Calculations on the reaction Mo(CH2CHCH2)Cp(CO)2* → Mo(CH2CHCH2)Cp(CO)* + CO* on Mo(110) with optB88-vdW//rev-vdW-DF2 (remark: this method puts whole depositions too far uphill) yield a reaction energy at infinite separation of the adsorbed species of -0.10 eV. Calculations on the reaction chain-C6* → 2 CCC* on Al-terminated γ-TiAl(110) (chain-C6: a chain of bare carbon atoms) with r2SCAN+rVV10//rev-vdW-DF2 (remark: not checked against measurements; the slab's lower magnetic state isn't used) yield a reaction energy at infinite separation of the adsorbed species of -0.69 eV. Calculations on HI* dissociation to H* and I* on the Al/Rh-terminated RhAl(110) surface with r2SCAN+rVV10//rev-vdW-DF2 (remark: not checked against measurements) yield a reaction energy at infinite separation of the adsorbed species of -2.03 eV. Calculations on the reaction [C4H8O]* + Mo(CO)6 → [C4H8O]Mo(CO)5* + CO at a full inhibitor layer of butanal (bound by butanal → C4H8O*; 0.9 per nm²) on amorphous Si₃N₄ surface with 4.3 NH₂ nm⁻² and 4.3 NH nm⁻² (1.16 nm² surface unit cell) with HSE06-D3(BJ)//r2SCAN+rVV10 (remark: not checked against measurements; its edge-sharing tetrahedra may be unusually reactive; one patch of a glass that a learned potential made; the separated products may be too high; the slab has a lower form) yield a ΔE_rxn (separated reactants → separated products) of 1.55 eV. With rev-vdW-DF2, we obtain for the surface reaction CCHCH(O)CHCHC* + O* ⟶ CCHCHC(O)CHC* + OH* on the Ru(10-15) slab (remark: not checked against measurements) a reaction energy at infinite separation of the adsorbed species of -0.31 eV. Calculations on the reaction CH3* + H* → CH2* + H2(g) (elimination from an adsorbed fragment; the group's H leaves with the other site's H) at two bonded surface atoms (Ga-CH3 and N-H) on otherwise bare GaN(10-10) (surface cell area 1.32 nm²) with r2SCAN+rVV10 (remark: not checked against measurements; other bonds change too) yield an energy of reaction to the separated products of 2.74 eV, a ΔE_r to the adsorbed product state, prior to desorption of 2.68 eV and an E_des (product) of 0.06 eV. With rev-vdW-DF2, we obtain for Co(CH₂CHCH₂)(CO)₃* → Co(CH₂CHCH₂)(CO)₂* + CO* on Co/Si-terminated CoSi(100) (remark: this method puts whole depositions too far uphill) a reaction energy at infinite separation of the adsorbed species of -1.94 eV. With rev-vdW-DF2 on r2SCAN+rVV10 geometries, we obtain for the reaction Ga-O + H2O → Ga-OH + H-O of one molecule with one Ga-O bond in Ga₂O₃ in the amorphous state (mean from a sample of 3 typical bonds) (remark: the same calculation in r2SCAN+rVV10 missed its lab check on reaction energies; a learned potential made the glass; the search is unsure in glasses with a metal; many such bonds gave no path; at some sites the attacked bond doesn't fully break) an energy of the product minus that of the free molecule plus the empty glass of -0.08 eV. With rev-vdW-DF2, we obtain for Ti(NH₂)Br₃* → Ti(NH)Br₃* + H* on N/Ti-terminated TiN(100) (remark: this method puts whole depositions too far uphill) a reaction energy at infinite separation of the adsorbed species of 0.82 eV. With rev-vdW-DF2, we obtain for the reaction Al(Me-amd)(C2H5)2* → Al(C2H5)2* + Me-amd* on Al-terminated RuAl(100) (Me-amd: N,N'-dimethylacetamidinate) (remark: this method puts whole depositions too far uphill) a reaction energy at infinite separation of the adsorbed species of 0.15 eV. Calculations on the reaction Rh(EtCp)(chd)* + O* → Rh(EtCp)* + cyclo[CH(O)CHCH2CH2CHCH]* on Rh(211) (chd: 1,3-cyclohexadiene) with RPBE//rev-vdW-DF2 (remark: this method puts whole depositions too far uphill) yield a reaction energy at infinite separation of the adsorbed species of -0.58 eV. With r2SCAN+rVV10//rev-vdW-DF2, we obtain for the reaction iPr-dad* → 2 CH3CH(CH3)NCH* on Al/Co-terminated CoAl(110) (iPr-dad: 1,4-diisopropyl-1,4-diazabutadiene) (remark: not checked against measurements; the slab's lower magnetic state isn't used) a reaction energy at infinite separation of the adsorbed species of -0.73 eV. Calculations on the reaction Mo((CH3)3CN)2(N(CH3)2)* → Mo((CH3)3CN)2* + N(CH3)2* on Si-terminated Mo3Si(110) with rev-vdW-DF2 (remark: this method puts whole depositions too far uphill) yield a reaction energy at infinite separation of the adsorbed species of -0.57 eV. With r2SCAN+rVV10, we obtain for the reaction O-H* + RuO4 → O-RuO3(OH)* at a full inhibitor layer of butanoic acid (bound by nPrCOOH + OH* → C4H7O2* + H2O; 3.4 per nm²) on a-SiO₂ with a surface OH coverage of 4.1 per nm² (1.45 nm² surface unit cell) (remark: not checked against measurements; one patch of a glass that a learned potential made; the slab has a lower form) an E(adsorbed products) − E(separated reactants) of 1.27 eV. With ωB97M-V//r2SCAN+rVV10, we obtain for the reaction H* + H* → H2(g) (recombinative desorption) at neighbouring atoms of two dimers in one row (Si-H and Si-H) on H-covered Si(001)-2×1, with one C atom just under the site (2.36 nm² cell) (remark: not checked against measurements) an energy of reaction to the separated products of 2.79 eV, a ΔE_r to the adsorbed product state, prior to desorption of 2.72 eV and an E_des (product) of 0.07 eV. With RPBE//rev-vdW-DF2, we obtain for the reaction CH3CH2OH* → CH2CH2OH* + H* on W(110) (remark: not checked against measurements) a reaction energy at infinite separation of the adsorbed species of -0.26 eV. With RPBE//rev-vdW-DF2, we obtain for H atom transfer from adsorbed CH₃CHCH₂ to the Si-terminated CoSi₂(111) surface, leaving CH₃CHCH* (remark: not checked against measurements) a reaction energy at infinite separation of the adsorbed species of -0.30 eV. With rev-vdW-DF2, we obtain for the reaction CH3O* → CH3* + O* on Al/Ir-terminated IrAl(110) (remark: not checked against measurements) a reaction energy at infinite separation of the adsorbed species of -0.27 eV. With rev-vdW-DF2, we obtain for C6* chain cleavage to CCCC* and C2* over Al/Ni-terminated NiAl(110) (chain-C6: a chain of bare carbon atoms) (remark: not checked against measurements) a reaction energy at infinite separation of the adsorbed species of 0.22 eV. Calculations on bond scission in SiCl₂N(CH₃)₂* giving N(CH₃)₂* and SiCl₂* on C49-TiSi₂(021) terminated by Si atoms (lattice constants a < c < b) with r2SCAN+rVV10//rev-vdW-DF2 (remark: not checked against measurements) yield a reaction energy at infinite separation of the adsorbed species of -0.49 eV. Calculations on the reaction B-N + HF → B-F + H-N of one molecule with one B-N bond in a-SiBCN containing 8 at.% H (Si₂₈B₂₄N₅₄C₈H₁₀ cell) (for one 1.51 Å bond taken as typical, between an attacked B with 2 N and 1 C nearest neighbours and a leaving N with 1 B and 2 Si at 124° and 140° to the bond) with PBE0-D3(BJ) on r2SCAN+rVV10 geometries (remark: the same calculation in r2SCAN+rVV10 missed its lab check on reaction energies; the glass is a bond-switching model; this glass's gap and easiest reactions may be those of defects; the attacked bond doesn't fully break) yield an energy of the product minus that of the free molecule plus the empty glass of -0.79 eV. Calculations on the reaction Ta(N(CH3)2)2(NH3)* → Ta(N(CH3)2)2(NH2)* + H* on N-terminated ε-TaN(10-11) with RPBE//rev-vdW-DF2 (remark: this method puts whole depositions too far uphill) yield a reaction energy at infinite separation of the adsorbed species of -1.49 eV. With HSE06-D3(BJ)//r2SCAN+rVV10, we obtain for the reaction O-H* + ZrCl4 → O-ZrCl3* + HCl (first ligand exchange) on monoclinic HfO₂(-111) with hydroxyl coverages of 2.3 OH/nm² (terminal) and 2.3 OH/nm² (bridging) (surface cell area 1.31 nm²) (remark: not checked against measurements) a ΔE_rxn from the separated reactants to the separated products of -2.02 eV, a reaction energy excluding product desorption (separated reactants to adsorbed products) of -2.66 eV and an E_des (product) of 0.64 eV. With r2SCAN+rVV10//rev-vdW-DF2, we obtain for the reaction Al(N(CH3)2)(MeCp)* → Al(N(CH3)2)* + (MeCp)* on Al/Sc-terminated Al3Sc(111) (remark: this method puts whole depositions too far uphill) a reaction energy at infinite separation of the adsorbed species of -0.25 eV.